Calculated properties

1. gaseous YCl3(NCMe), name: (acetonitrile)trichloroyttrium: binary-encounter-Bethe (BEB) theory on G0W0 levels//ωB97X-D3(BJ) (remark: not checked against measurements) maximum total electron-impact ionization cross section 21.4 Å², position of the maximum in the electron ionisation cross-section 69 eV
2. gaseous AlMe2(CF3), name: dimethyl(trifluoromethyl)aluminium: binary-encounter-Bethe (BEB) theory on G0W0 levels//ωB97X-D3(BJ) (remark: this method missed its lab check) maximum total electron-impact ionization cross section 14.0 Å²
3. gaseous Si(NMe2)2(OH), name: bis(dimethylamido)(hydroxo)silicon: binary-encounter-Bethe (BEB) theory on Hartree-Fock orbitals with an ωB97M-V threshold (remark: this method missed its lab check) maximum total electron-impact ionization cross section 20.0 Å²
4. gaseous GaMe(tBu), name: (tert-butyl)(methyl)gallium: binary-encounter-Bethe (BEB) theory on G0W0 levels//ωB97X-D3(BJ) (remark: this method missed its lab check) maximum total electron-impact ionization cross section 19.0 Å²
5. gaseous Rh(CNMe), name: (methyl isocyanide)rhodium: binary-encounter-Bethe (BEB) theory on G0W0 levels//ωB97X-D3(BJ) (remark: not checked against measurements) maximum total electron-impact ionization cross section 15.9 Å², position of the maximum in the electron ionisation cross-section 70 eV
6. gaseous BaMe2, name: dimethylbarium: binary-encounter-Bethe (BEB) theory on Hartree-Fock orbitals with an ωB97M-V threshold (remark: this method missed its lab check; too low, as an outer core shell is left out) maximum total electron-impact ionization cross section 13.2 Å²
7. gaseous MgCl(SH), name: chloro(sulfanyl)magnesium: binary-encounter-Bethe (BEB) theory on Hartree-Fock orbitals with an ωB97M-V threshold (remark: this method missed its lab check) maximum total electron-impact ionization cross section 9.94 Å²
8. gaseous OBr2, name: oxygen dibromide: binary-encounter-Bethe (BEB) theory on G0W0 levels//ωB97X-D3(BJ) (remark: this method missed its lab check) maximum total electron-impact ionization cross section 9.71 Å²
9. gaseous Fe(CO)3(PH3), name: tricarbonyl(phosphine)iron: binary-encounter-Bethe (BEB) theory on G0W0 levels//ωB97X-D3(BJ) (remark: not checked against measurements; a ground state's spin is unsure) maximum total electron-impact ionization cross section 18.4 Å², position of the maximum in the electron ionisation cross-section 88 eV
10. gaseous GaMe2(SiCl3), name: dimethyl(trichlorosilyl)gallium: binary-encounter-Bethe (BEB) theory on G0W0 levels//ωB97X-D3(BJ) (remark: this method missed its lab check) maximum total electron-impact ionization cross section 22.8 Å²
11. gaseous ZrH(NHMe)3, name: hydridotris(methylamido)zirconium: binary-encounter-Bethe (BEB) theory on G0W0 levels//ωB97X-D3(BJ) (remark: not checked against measurements) maximum total electron-impact ionization cross section 23.3 Å², position of the maximum in the electron ionisation cross-section 72 eV
12. gaseous MoHCl4, name: tetrachlorohydridomolybdenum: binary-encounter-Bethe (BEB) theory on G0W0 levels//ωB97X-D3(BJ) (remark: not checked against measurements) maximum total electron-impact ionization cross section 18.9 Å², position of the maximum in the electron ionisation cross-section 69 eV
13. gaseous ZnPh, name: phenylzinc: binary-encounter-Bethe (BEB) theory on Hartree-Fock orbitals with an ωB97M-V threshold (remark: this method missed its lab check) maximum total electron-impact ionization cross section 15.6 Å²
14. gaseous InFBr2, name: dibromofluoroindium: binary-encounter-Bethe (BEB) theory on Hartree-Fock orbitals with an ωB97M-V threshold (remark: this method missed its lab check) maximum total electron-impact ionization cross section 11.5 Å²
15. gaseous HfCl(OMe)3, name: chlorotrimethoxohafnium: binary-encounter-Bethe (BEB) theory on G0W0 levels//ωB97X-D3(BJ) (remark: not checked against measurements) maximum total electron-impact ionization cross section 22.3 Å², position of the maximum in the electron ionisation cross-section 79 eV
16. gaseous GeH2Ph, name: dihydrido(phenyl)germanium: binary-encounter-Bethe (BEB) theory on Hartree-Fock orbitals with an ωB97M-V threshold (remark: this method missed its lab check) maximum total electron-impact ionization cross section 16.6 Å²
17. gaseous TiClI, name: chloroiodotitanium: binary-encounter-Bethe (BEB) theory on Hartree-Fock orbitals with an ωB97M-V threshold (remark: not checked against measurements) maximum total electron-impact ionization cross section 11.9 Å², position of the maximum in the electron ionisation cross-section 61 eV
18. gaseous SnHEt2, name: diethylhydridotin: binary-encounter-Bethe (BEB) theory on G0W0 levels//ωB97X-D3(BJ) (remark: this method missed its lab check) maximum total electron-impact ionization cross section 17.5 Å²
19. gaseous Ta(vinyl)F4, name: tetrafluoro(vinyl)tantalum: binary-encounter-Bethe (BEB) theory on G0W0 levels//ωB97X-D3(BJ) (remark: not checked against measurements) maximum total electron-impact ionization cross section 13.3 Å², position of the maximum in the electron ionisation cross-section 98 eV
20. gaseous Ge(vinyl)2, name: divinylgermanium: binary-encounter-Bethe (BEB) theory on G0W0 levels//ωB97X-D3(BJ) (remark: this method missed its lab check) maximum total electron-impact ionization cross section 14.7 Å²
21. gaseous Ta(OEt)4, name: tetraethoxotantalum: binary-encounter-Bethe (BEB) theory on G0W0 levels//ωB97X-D3(BJ) (remark: not checked against measurements) maximum total electron-impact ionization cross section 36.7 Å², position of the maximum in the electron ionisation cross-section 77 eV
22. gaseous Bi(SiH3), name: (silyl)bismuth: binary-encounter-Bethe (BEB) theory on Hartree-Fock orbitals with an ωB97M-V threshold (remark: this method missed its lab check) maximum total electron-impact ionization cross section 10.5 Å²
23. gaseous B(SiMe3)Cl2, name: dichloro(trimethylsilyl)borane: binary-encounter-Bethe (BEB) theory on G0W0 levels//ωB97X-D3(BJ) (remark: this method missed its lab check) maximum total electron-impact ionization cross section 21.7 Å²
24. gaseous NbO2, name: niobium dioxide: binary-encounter-Bethe (BEB) theory on G0W0 levels//ωB97X-D3(BJ) (remark: not checked against measurements) maximum total electron-impact ionization cross section 8.49 Å², position of the maximum in the electron ionisation cross-section 82 eV
25. gaseous InMe3(PH3), name: trimethyl(phosphine)indium: binary-encounter-Bethe (BEB) theory on Hartree-Fock orbitals with an ωB97M-V threshold (remark: this method missed its lab check) maximum total electron-impact ionization cross section 18.5 Å²
26. gaseous SiCpF2, name: (cyclopentadienyl)difluorosilicon: binary-encounter-Bethe (BEB) theory on Hartree-Fock orbitals with an ωB97M-V threshold (remark: this method missed its lab check) maximum total electron-impact ionization cross section 14.7 Å²
27. gaseous MgCp(CF3), name: (cyclopentadienyl)(trifluoromethyl)magnesium: binary-encounter-Bethe (BEB) theory on G0W0 levels//ωB97X-D3(BJ) (remark: this method missed its lab check) maximum total electron-impact ionization cross section 18.7 Å²
28. gaseous Rh(C2H4)(CO), name: carbonyl(ethylene)rhodium: binary-encounter-Bethe (BEB) theory on G0W0 levels//ωB97X-D3(BJ) (remark: not checked against measurements) maximum total electron-impact ionization cross section 16.3 Å², position of the maximum in the electron ionisation cross-section 76 eV
29. gaseous SiMe3(iPr), name: isopropyltrimethylsilane: binary-encounter-Bethe (BEB) theory on G0W0 levels//ωB97X-D3(BJ) (remark: this method missed its lab check) maximum total electron-impact ionization cross section 22.4 Å²
30. gaseous AsO(OH)2, name: dihydroxooxoarsenic: binary-encounter-Bethe (BEB) theory on Hartree-Fock orbitals with an ωB97M-V threshold (remark: this method missed its lab check; its ionization threshold is unsure) maximum total electron-impact ionization cross section 7.41 Å²
31. gaseous AlH(NEt2), name: (diethylamido)hydridoaluminium: binary-encounter-Bethe (BEB) theory on G0W0 levels//ωB97X-D3(BJ) (remark: this method missed its lab check) maximum total electron-impact ionization cross section 18.3 Å²